Simulation summary

* Rh(100) with adsorbed BCl2: RPBE//rev-vdW-DF2 (remark: the same calculation in rev-vdW-DF2 missed its lab check; some starts fell apart, so it may be short-lived) E_form (ref. HCl(g), BH3(g), H2(g)) -2.41 eV
* adsorbed CHC(C)O on Al/Ru-terminated RuAl(110): RPBE//rev-vdW-DF2 (remark: the same calculation in rev-vdW-DF2 missed its lab check) E_form (ref. CH4(g), H2O(g), H2(g)) 5.35 eV
* Ir(100) with adsorbed CCHCO: RPBE//rev-vdW-DF2 (remark: the same calculation in rev-vdW-DF2 missed its lab check) E_form (ref. CH4(g), H2O(g), H2(g)) 4.51 eV
* CH2CH2OH on Ru(0001) + 1.9 chd/nm² precoverage, 1.59 nm² cell, chd: 1,3-cyclohexadiene: rev-vdW-DF2 (remark: this method missed its lab check on clean surfaces) E_form (ref. CH4(g), H2O(g), H2(g)) 1.44 eV